Calculated properties

Compound  Space group  System  Method  Result
TaPbS2  P63/mmc  -  DFT (PBE)  atomic volume 22 Å³/atom
GaIn₂BN₄  Cm, #8  at 2 GPa  HSE06@PBE  calculated VBM–CBM gap 1.3 eV
Cu2GaAlO4  Pc  -  DFT (PBEsol)  atomic volume 11 Å³/atom
GePbCSn  P3m1, #156  -  DFT (r2SCAN)  atomic volume 22 Å³/atom